Compound	Symmetry	System	Method	Remark	Result
VN	P-6m2	Sc on V's site	RPBE on r²SCAN geometries	not checked against measurements	solution energy of Sc relative to bulk Sc and bulk V 1.07 eV
tantalum carbide	Fm-3m	interstitial Nb atom	RPBE on r²SCAN geometries	not checked against measurements	solution energy of Nb relative to bulk Nb 11.42 eV
tungsten	Pm-3n	interstitial S atom, most favorable site, S 5-fold coordinated to W, μ_S referenced to H2S consumed and H2 formed	r²SCAN	not checked against measurements	solution energy E_sol excluding zero-point energy 4.22 eV; zero-point-corrected energy of solution ΔE_sol 4.17 eV
Na_i in amorphous Ta4N5	-	initial guess: largest voids, structure relaxed, mean across sites	PBEsol on r²SCAN geometries	not checked against measurements; a learned potential made the glass; the glass settled further at some sites; an estimate, as the glass settled further at some sites	solution energy relative to bulk Na 0.14 eV
interstitial Rh atom in organosilicate glass (SiCOH) with 25% CH2 bridges	-	+1 charge state, Fermi level at the middle of the gap, averaged over supercells using the most stable site in each	r²SCAN	not checked against measurements; the glass is a bond-switching model	solution energy relative to bulk Rh 4.12 eV; insertion energy relative to an isolated Rh atom -1.28 eV
an extra Ge atom in amorphous AlN	-	charge +4, Fermi level at mid-gap, mean over cells' lowest sites	r²SCAN	not checked against measurements; a learned potential made the glass	solution energy relative to bulk Ge 5.22 eV; insertion energy relative to an isolated Ge atom 1.35 eV
Ge_i in amorphous W50Si20N30	-	initial guess: largest voids, structure relaxed, mean across sites	r²SCAN	not checked against measurements; a learned potential made the glass; the glass settled further at some sites	solution energy relative to bulk Ge 0.65 eV
Ti2AlN	P63/mmc	Ge on N's site	optB86b-vdW on r²SCAN geometries	not checked against measurements	solution energy of Ge relative to bulk Ge and N2 6.31 eV
glassy CaMgSi2O6	-	one triplet O2 molecule, most stable site in a single supercell, center 2.03 Å from the nearest unperturbed host atom, shortest guest–host distance d(O–O) = 2.62 Å	PBE0-D3(BJ) on r²SCAN+rVV10 geometries	not checked against measurements; a learned potential made the glass; bonds of the glass change; the search can miss sites where the gas takes an electron or reacts	E_sol (vs. free gas, < 0 if bound) 0.49 eV
titanium nitride	Fm-3m	Hf substitutional on Ti	RPBE on r²SCAN geometries	not checked against measurements	solution energy of Hf relative to bulk Hf and bulk Ti 0.35 eV
NbSi2	P6222	Ge on Nb's site, rich limits set by the pure elements or spontaneous vacancies, ignoring other compounds	RPBE on r²SCAN geometries	not checked against measurements	heat of solution of bulk germanium at the Nb-rich limit 4.74 eV; heat of solution of bulk germanium at the Si-rich limit 3.16 eV
aluminum	Fm-3m	interstitial P atom, ground-state configuration, P in 6-fold Al coordination, matrix Al forced out of lattice positions, gaseous P2 as phosphorus reservoir	PBEsol on rescaled r²SCAN geometries	not checked against measurements	solution energy E_sol excluding zero-point energy 1.05 eV; zero-point-corrected dissolution energy (zero-point term from r²SCAN) 1.08 eV